Computed values

HSE06 predicts that TaNbMoCr (F-43m) has a density of states N(E) averaged over approximately E_F ± 0.2 eV of 0.629 states/eV per atom and a ⟨v_F⟩ of 7.072 10⁵ m/s.
r2SCAN+D3(BJ) predicts that an ultrathin sheet of NbS₃SeW (Pm, no. 6) (1-layer slab) has a density of states N(E) averaged over approximately E_F ± 0.2 eV of 0.405 states/eV per atom.